First-principles data

BaSr2Sn3O9 in P4/mmm | PBE (remark: doubtful) | directional harmonic mean hole mass ⟨1/m$_{h}$*⟩⁻¹: 1.091 m₀